First-principles data

A substitutional Bi impurity at the Te site ($\mathrm{Bi_{Te}}$) in ordered HfSe$_{1.5}$Te$_{0.5}$ [No. 12] (on 1 of 4 sublattice sites) was studied in rVV10 (remark: doubtful: it relaxed to a cell whose proportions differ from the given one's by over 8%), where its density of states within about 0.4 eV of the Fermi level equals 0.253 states/eV per atom.
A substitutional Ag impurity at the Cr site ($\mathrm{Ag_{Cr}}$) in Cr$_{3}$Ge [No. 223] (on 1 of 24 sublattice sites) was studied in N12, where its density of states within about 0.4 eV of the Fermi level equals 0.874 states/eV per atom.
Within PBEsol, a substitutional Lu impurity at the Ti site ($\mathrm{Lu_{Ti}}$) in TiCoSi [No. 157] (on 1 of 9 sublattice sites) is found to have a density of states within about 0.4 eV of the Fermi level of 0.703 states/eV per atom.
Within vdW-DF2, Mg$_{6}$Tl$_{3}$InGa$_{6}$ [No. 5] is found to have a density of states within about 0.4 eV of the Fermi level of 0.392 states/eV per atom.
Within PBEsol, a substitutional Pt impurity at the W site ($\mathrm{Pt_{W}}$) in WB [No. 15] (on 1 of 14 sublattice sites) is found to have a density of states within about 0.4 eV of the Fermi level of 0.377 states/eV per atom.
A neutral Sr vacancy defect ($\mathrm{Vac_{Sr}}$) in SrAg$_{2}$InGa [No. 44] (25 atoms per supercell) was studied in PBEsol, where its density of states within about 0.4 eV of the Fermi level equals 0.460 states/eV per atom.
FeCo2Pt [P4mm] was studied in r2SCAN, where its density of states within about 0.4 eV of the Fermi level equals 0.791 states/eV per atom, its spin polarisation near the Fermi level equals -63.71 % and its largest spin moment on one atom equals 3.035 μB.
Within r2SCAN, the neutral Pd self-interstitial ($\mathrm{Pd_{i}}$) in NaPdTl$_{2}$F$_{6}$ [No. 139] (30 atoms per supercell) is found to have a density of states within about 0.4 eV of the Fermi level of 0.263 states/eV per atom.
A substitutional Li impurity at the Rh site ($\mathrm{Li_{Rh}}$) in B2 RhAl (on 1 of 32 sublattice sites) was studied in PBEsol, where its density of states within about 0.4 eV of the Fermi level equals 0.307 states/eV per atom.
A neutral Pt vacancy in FePt [Pmma] (32-atom cell) was studied in r2SCAN, where its density of states within about 0.4 eV of the Fermi level equals 0.728 states/eV per atom, its net spin moment of the cell equals 0.020 μB and its largest spin moment on one atom equals 3.293 μB.
A neutral Al vacancy defect ($\mathrm{Vac_{Al}}$) (8-fold site) in Ru$_{3}$CoAl$_{4}$ [No. 123] (32 atoms per supercell) was studied in r2SCAN, where its density of states within about 0.4 eV of the Fermi level equals 0.756 states/eV per atom.
Within r2SCAN+SOC, a neutral Te vacancy defect ($\mathrm{Vac_{Te}}$) in ZrPtSe$_{2}$Te$_{2}$ [No. 164] (24 atoms per supercell) is found to have a density of states within about 0.4 eV of the Fermi level of 0.344 states/eV per atom.
Within LDA, Mg$_{7}$In [No. 187] is found to have a density of states within about 0.4 eV of the Fermi level of 0.375 states/eV per atom.
Within PBEsol, a neutral Ge vacancy defect ($\mathrm{Vac_{Ge}}$) in La$_{2}$AuGe [No. 11] (32 atoms per supercell) is found to have a density of states within about 0.4 eV of the Fermi level of 1.018 states/eV per atom.
Within PBEsol, a neutral Al-on-Ni antisite (site 1 of 2) in Ni2AgCuAl6 [P3m1] (40-atom cell) is found to have a density of states within about 0.4 eV of the Fermi level of 0.253 states/eV per atom.
Within BEEF-vdW, a substitutional Pb impurity at the Pt site ($\mathrm{Pb_{Pt}}$) in Cu3Au-type TiPt$_{3}$ (on 1 of 24 sublattice sites) is found to have a density of states within about 0.4 eV of the Fermi level of 0.992 states/eV per atom.